ωB97M-V//r²SCAN+rVV10 run on LaF₃ (0001), ligand transfer F* + SnCl4 → Cl* + SnFCl3, which hands Cl to a top La atom (originally bonded to 9 F), 1.33 nm^2 surface supercell (remark: r2SCAN+rVV10 missed its lab check on barriers; a lower path may exist) finished: reaction barrier with respect to the adsorbed reactant = 0.98 eV, energy of the transition state relative to the isolated reactants = -0.28 eV, activation energy of the reverse reaction, measured from the adsorbed products = 0.88 eV, overall activation energy with desorption included, taken as the largest climb from any state to a later one = 1.40 eV
ωB97M-V/SMD//B3LYP-D4 run on aqueous cleavage of the Sn-O bond of Sn(CH3)(OH)2-OSn(OH)2CH3 (a cluster model of a tin-oxo resist) by H2O2 (keeping its O-O bond), 3 additional explicit water molecules, 1 M etchant, pathway in which the metal first binds the incoming group (remark: this method missed its lab check; the metal has fewer neighbors than in many solids, so may react far more easily than its film; the metal may hold too few waters; ωB97M-V's barriers on metals are below measured ones; forms with a further bridge, which can be much lower, were left out) finished: gas-phase electronic contribution to the activation free energy at 25 °C = 37.8 kJ mol⁻¹, continuum solvation contribution to the Gibbs energy of activation at 25 °C = -16.3 kJ mol⁻¹, zero-point component ΔE_ZPE of the Gibbs activation energy at 25 °C = -6.8 kJ mol⁻¹, thermal correction to ΔH‡ at 25 °C (ZPE not included) = 1.1 kJ mol⁻¹, entropic component of the activation free energy (−TΔS, 25 °C) = -2.2 kJ mol⁻¹
HSE06 on r²SCAN geometries run on amorphous In-Ga-Zn-O (In:Ga:Zn = 2:1:3), O atom (bonded to 2 In, 1 Ga and 1 Zn; 3.03 Å from the defect) at interstitial H (charge -1; as H on metal; nearest metals Zn at 1.7 Å, Zn at 1.7 Å, Zn at 2.5 Å, Zn at 2.7 Å and In at 3.0 Å) (remark: such values missed their lab check; a learned potential made the glass; usually not the lowest form at this charge; includes a lasting rearrangement of the glass) finished: C_Q(¹⁷O) = 2.15 MHz
DFT (r2SCAN) run on tungsten silicide (space group I4/mmm), H bound to the Si vacancy (remark: not checked against measurements) finished: log10 of the vacancy-to-host-atom ratio at which half of the hydrogen is trapped at 100 °C = -24.6, log10 of the vacancy-to-host-atom ratio at which half of the hydrogen is trapped at 400 °C = -13.9, log10 of the vacancy-to-host-atom ratio at which half of the hydrogen is trapped at 800 °C = -9.0
rev-vdW-DF2 run on CHCHNH₂(a) → CHCHNH(a) + H(a) on the Al-terminated (101̄1) face of Ni₂Al₃ finished: N-H separation at the saddle point for the dissociating bond = 1.43 Å, abs(ν_imag) at the TS, rigid slab = 1348 cm⁻¹, net QTAIM charge on the adsorbate in the transition state = -1.51 e, ΔZPE‡ (forward) = -0.18 eV
hybrid DFT (HSE06) run on diamond (carbon), Cl_C, overall spin moment 2 μB when the defect charge is -1, 1 μB when it is -2 (remark: the carrier changes its orbital on the way; such barriers missed their lab check, and real ones can be far lower) finished: classical activation energy for electron capture at charge -1, from the CC diagram = 0.02 eV, activation barrier for capture of an electron at charge -1, Marcus model = 0.02 eV
r²SCAN+rVV10 run on clean (1̄11)-oriented monoclinic HfO₂ surface, Zr atom (bonded to 3 N and 5 C, and to 2 O of the surface) of intact adsorbed ZrCp(NMe2)3, surface coverage 0.76 nm⁻² finished: length of the shortest zirconium–nitrogen bond = 2.13 Å, Zr-N bond length (max) = 2.37 Å, length of the shortest zirconium–carbon bond = 2.55 Å, Zr-C bond length (max) = 2.63 Å, shortest Zr–O bond length to the surface = 2.20 Å, length of the longest bond from zirconium to surface oxygen = 2.52 Å
DFT (PBEsol) run on one tungsten adatom on a 1×1 commensurate tantalum overlayer two atomic layers thick on Mo(110) (remark: the same calculation in r2SCAN+rVV10 missed its lab check on metal adatoms; the added element's arrangement is assumed) finished: energy change on adsorbing an isolated atom on the surface (negative if bound) = -6.757 eV
r²SCAN with semicore states run on amorphous indium-zinc oxide (2:1 In:Zn), O atom (bonded to 4 In at 2.13 to 2.29 Å), sample 4, generated by quenching, no defect introduced (remark: such values missed their lab check; a learned potential made the glass) finished: C_Q(¹⁷O) = -1.37 MHz
LAK on r²SCAN geometries run on amorphous In-Ga-Zn-O (In:Ga:Zn = 3:1:1), In atom (bonded to 5 O; to 6 O without the defect; 2.73 Å from the defect) at an O vacancy holding one H (charge +1; as H on metal; the missing O was bonded to 2 In and 2 Zn; nearest metals Zn at 1.7 Å, Zn at 1.8 Å, In at 2.5 Å, In at 2.7 Å and Zn at 3.6 Å) (remark: such values missed their lab check, which had only other elements; a learned potential made the glass) finished: indium-115 quadrupolar coupling C_Q = 175 MHz
DFT (r2SCAN) run on R3m InGaZnO₄ with Sb substituted for 6.25% of the Ga atoms (7.7×10²⁰ cm⁻³), Ga–Zn layer-segregated crystal, periodically repeated neutral dopant, fixed undoped r2SCAN cell, 3m-symmetric site, no spin–orbit coupling (remark: not checked against measurements; another form is close in energy, and other methods may prefer it) finished: theoretical mean energy of the Sb s level in the gap above the valence band edge = 1.59 eV, theoretical antimony s gap-level bottom, from the VBM = 1.50 eV, theoretical maximum energy of the Sb s-like band in the gap above the valence band edge = 1.65 eV, occupation of the in-gap Sb s state = 100 %, share on Sb of the Sb s level in the gap = 29 %
PBEsol on r²SCAN geometries run on hafnium diboride (space group P6/mmm), migration of the Ta interstitial (remark: not checked against measurements) finished: energy of the true interstitial relative to the lowest-energy configuration, in which it occupies a host site = 0.17 eV
rev-vdW-DF2 run on amorphous InGaZnO₄ surface carrying 6.9 × 10¹⁴ OH/cm², band of the antisymmetric deformation of CH3 bonded to Ga (4 modes per cell) at the reacting site before the step O-GaMe2* + H2O → O-GaMe(OH)* + CH4 (earlier: GaMe3 binds at O-H and loses Me as CH4), supercell cross-section 1.2 nm² (remark: such values missed their lab check in r2SCAN+rVV10; one small patch, and a learned potential made the glass) finished: intensity-weighted harmonic frequency ΣI_iω_i/ΣI_i = 1403 cm⁻¹
optB88-vdW//rev-vdW-DF2 run on Ni(CH₂CHCH₂)₂* → Ni(CH₂CHCH₂)(CH₂CHCH)* + H* step on the Ni-terminated δ-Ni₂Si(100) slab (axes b < a < c) (remark: the same calculation in rev-vdW-DF2 missed its lab check) finished: barrier height from the adsorbed reactant to the transition state = 0.83 eV
DFT (r2SCAN) run on zircon-type ZrSiO₄, nearest-neighbor Al_Si–V_O pair, lowest formation energy configuration for each q (remark: not checked against measurements) finished: relaxation volume in charge state +1 with the Fermi level at the valence band maximum = 3.3 Å3, ΔV_rel (q = +1, EF = EC) = 7.7 Å3, strain derivative of the defect formation energy, dE_f/dε, for biaxial tension in the (001) plane, q = +1, EF at the VBM = -46 meV/%, strain sensitivity of the defect formation energy under [100] uniaxial tensile stress, signed minimum over orientations (q = +1, Fermi level at VBM) = -89 meV/%, upper limit over orientations of the formation energy vs. tensile strain slope, uniaxial stress along [100], charge +1, Fermi energy at the valence band edge = 45 meV/%
hybrid DFT (HSE06) run on SiO₂ on (001)-oriented Si, O atom (bonded to 2 Si at 1.64 to 1.66 Å with an angle of 154°; 2.2 Å from the defect's centre; 0.5 Å into the amorphous SiO2 from the interface) at a regular Si-Si bond with added F (charge -1; 0.3 Å into the amorphous SiO2 from the interface) in a stack (remark: one small model of the interface; the passivant doesn't stay bonded at the defect) finished: q_IAO(O) in the ground state = -0.88 e
ωB97M-V/SMD//B3LYP-D4 run on second transition state in the aqueous cleavage of the Ga-N bond of Ga(OH)F(H2O)-NHGa(OH)2(H2O) (a cluster model of GaN) by H2O2 (keeping its O-O bond), 3 further explicit waters, etchant at 1 mol/L, a path on which the metal first binds the new group; at this point: Ga-N breaks finished: Wiberg bond index of the Ga–N bond to the leaving group = 0.10, intrinsic atomic orbital partial charge on the central gallium atom = 1.37 e, charge of the departing N atom in the intrinsic atomic orbital basis = -0.99 e
HSE06 ΔSCF on r²SCAN geometries run on amorphous gallium-zinc oxide (1:5 Ga:Zn), O atom (of a hydroxyl; neighbours Ga at 1.87 Å (which has 4 O), Zn at 2.16 Å (5 O); H at 0.971 Å; 0.97 Å from the defect) at interstitial H (charge -1; as a hydroxyl; nearest metals Ga at 2.3 Å, Zn at 2.6 Å, Zn at 2.7 Å, Ga at 2.7 Å and Ga at 3.4 Å) (remark: a learned potential made the glass; metals trap two of the electrons, and in HSE06 such forms are almost never as stable as charge +1; without the cell's charged background, about 0.2 eV higher per unit of positive charge) finished: O 1s core-level shift (CLS) from the mean O binding energy in the pristine film = 1.04 eV
HSE06 on r²SCAN geometries run on amorphous indium-zinc oxide (1:5 In:Zn), O atom (bonded to 1 In and 3 Zn; 3.02 Å from the defect) at an O vacancy holding one H (charge +1; as H on metal; the missing O was bonded to 2 In and 2 Zn; nearest metals Zn at 2.0 Å, Zn at 2.0 Å, In at 2.2 Å, In at 2.9 Å and Zn at 3.2 Å) (remark: such values missed their lab check; a learned potential made the glass) finished: C_Q(¹⁷O) = 2.58 MHz
DFT (PBEsol) run on C diffusion along the coincidence interface of Ir(111) with Si-terminated 3C-SiC(111), 4:3 supercell match, relative rotation 30°, with the strain (1.9% and 1.9%) applied to SiC (remark: the same calculation in r2SCAN missed its lab check; an idealized interface) finished: activation energy for diffusion along [1̄01] (including any defect formation energy) = 1.42 eV, activation energy for diffusion along [12̄1] (including any defect formation energy) = 1.42 eV, activation energy in the easiest direction minus the bulk value = -0.32 eV, activation energy in the easiest direction minus the bulk value, plus the segregation energy = -1.02 eV
transition-state theory with Eckart tunneling on PBE0-D3(BJ)//ωB97X-D3(BJ) run on reaction of Pt(CH₃)₂(CO)₂ with HI to form Pt(CH₃)I(CO)₂ and CH₄ in the gas phase (remark: the same calculation in ωB97M-V missed its lab check on rates) finished: log10 k at 100 °C (high-pressure limit, k in cm³ molecule⁻¹ s⁻¹) = -20.1, log10 k at 200 °C (high-pressure limit, k in cm³ molecule⁻¹ s⁻¹) = -18.8, log10 k at 300 °C (high-pressure limit, k in cm³ molecule⁻¹ s⁻¹) = -17.8, log10 k at 400 °C (high-pressure limit, k in cm³ molecule⁻¹ s⁻¹) = -17.2
PBEsol on r²SCAN+rVV10 geometries run on wurtzite-phase AlN(0001) film with top and bottom TiC(110) electrodes shorted together, film with 8 cation planes, rocksalt TiC coherently strained to it, no domain walls (remark: not checked against measurements; an electrode reconstructed; an interface reacted) finished: electric field across the film thickness (negative when opposing the polarisation) = -2.3 MV/cm
r²SCAN+rVV10 run on β-Si₃N₄(0001) with 6.0 OH/nm² and 6.0 NH/nm², band of the N-H stretch of weakly hydrogen-bonded NH bonded to two Si (one mode per cell) at the reacting site after the step O-H* + HfCl4 → O-HfCl3* + HCl, supercell cross-section 1.5 nm² (remark: not checked against measurements; the product may have lower forms) finished: infrared band strength per cell for out-of-plane polarisation = 13 km/mol
G0W0@ωB97X-D3(BJ)//ωB97X-D3(BJ) run on gaseous PPhCl2, name: dichloro(phenyl)phosphine (remark: not checked against measurements) finished: vertical ionization energy from occupied level 16 (counted from the HOMO, degenerate levels as one) = 20.1 eV, vertical ionization energy from occupied level 17 (counted from the HOMO, degenerate levels as one) = 20.5 eV, vertical ionization energy from occupied level 18 (counted from the HOMO, degenerate levels as one) = 24.0 eV, vertical ionization energy from occupied level 19 (counted from the HOMO, degenerate levels as one) = 25.0 eV, vertical ionization energy from occupied level 20 (counted from the HOMO, degenerate levels as one) = 26.3 eV, vertical ionization energy from occupied level 21 (counted from the HOMO, degenerate levels as one) = 26.9 eV
DD-RSH-CAM run on tetragonal germanium oxide, Moᵢ (remark: a lower state may be missing; less sure for a partly filled d or f shell; the host's gap may be too wide; this method missed its lab check) finished: (5+/4+) thermodynamic transition level above the valence band edge = 1.87 eV, (5+/4+) thermodynamic transition level below the conduction band edge = 3.33 eV, (4+/2+) thermodynamic transition level above the valence band edge = 2.98 eV, (4+/2+) thermodynamic transition level below the conduction band edge = 2.21 eV
LAK on r²SCAN geometries run on amorphous In-Ga-Zn-O (In:Ga:Zn = 10:1:1), In atom (bonded to 6 O at 2.07 to 2.30 Å), sample 6, generated by quenching, no defect introduced (remark: such values missed their lab check, which had only other elements; a learned potential made the glass) finished: indium-115 quadrupolar coupling C_Q = -222 MHz
RPBE//rev-vdW-DF2 run on splitting of RhCl(PF3)2* into RhCl(PF3)* and PF3* on the (111) face of rhodium with preadsorbed aluminum at 11.4 × 10¹⁴ cm⁻², lateral cell area: 1.57 nm² (remark: the surface itself rearranges; counts from the reactant's rearranged layer; the top may be too high, as its layer is in a higher form than the reactant's; the search may have missed a lower arrangement of the layer) finished: transition-state energy relative to the gas-phase reactant = -2.17 eV
DFT (r2SCAN) run on NbC (space group Fm-3m), Na migration by the vacancy mechanism, on Nb's site, paired with a vacancy of Nb finished: QTAIM charge of Na in the ground-state configuration = 0.80 e, magnetic moment of Na in the lowest-energy state = 0 μ_B, defect relaxation volume in the ground state = -1.5 Å3, closest Na-C contact in the lowest-energy structure = 2.32 Å
LAK on r²SCAN geometries run on amorphous gallium-zinc oxide (2:1 Ga:Zn), O atom (bonded to 2 Ga and 1 Zn; 3.67 Å from the defect) at an O vacancy with one H 2.8 Å away (charge -1; as H on metal; the missing O was bonded to 2 Ga and 1 Zn; the metals nearest to the vacant site are Ga at 1.5 Å, Ga at 1.5 Å, Zn at 2.6 Å, Ga at 3.5 Å and Zn at 3.5 Å) (remark: such values missed their lab check; a learned potential made the glass; metals trap two of the electrons) finished: C_Q(¹⁷O) = 4.03 MHz
r²SCAN on HSE06 geometries run on gallium mononitride, nearest-neighbor Li_Ga–Si_Ga pair, charge +1, spin 1, about C1 symmetry, nucleus: Ga with 4 N at 1.93 to 1.98 Å, 1.94 Å from the atom with the most spin (remark: the isotropic part lacks core polarization; in a test radical the isotropic part was over 25% off the all-electron value) finished: isotropic hyperfine parameter a(⁶⁹Ga) = -56.1 MHz, Ga-69 dipolar hyperfine constant A_dip (A∥ = A_iso + 2A_dip) = 0.96 MHz
hybrid DFT (HSE06) run on O interstitial near the interface between HfO₂/SiO₂ and Si₀.₇₅Ge₀.₂₅(001) strained to Si, 0.9 Å into the amorphous SiO₂ from interface 1, the upper (001) face of Si₀.₇₅Ge₀.₂₅, bound to 2 silicon atoms in charge 0 and 2 in charge -2 (remark: one site in one model; a metastable level; its rebonding leaves an atom further out short of a bond; the defect moves or rebonds away from this site; not converged with the cell's size; this method missed its lab check) finished: position of the vertical 0 → -1 level above the top of the valence band of Si₀.₇₅Ge₀.₂₅ = 0.72 eV, relaxation energy after the vertical transition from charge 0 to -1 = 0.16 eV, position of the vertical -1 → 0 level above the top of the valence band of Si₀.₇₅Ge₀.₂₅ = 0.41 eV, relaxation energy after the vertical transition from charge -1 to 0 = 0.14 eV, offset ΔQ of the potential energy minima in the configuration coordinate diagram, 0/-1 = 1.8 amu^½ Å
RPBE ΔSCF on r²SCAN+rVV10 geometries run on adsorbate-free Ru (0001) facet, C atom (bonded to 3 H and Hf, and to 3 Ru of the surface) of intact adsorbed Hf(MeCp)2Me(OMe), surface coverage 0.63 nm⁻² (remark: not checked against measurements; partly dissociated, with a bond stretched by over 18%; at best metastable, as a reacted form is lower) finished: core-level C 1s binding-energy shift (relative to C bonded to 3 H and Hf in gaseous Hf(MeCp)2Me(OMe), after adding the adsorbate-free surface's work function) = 1.44 eV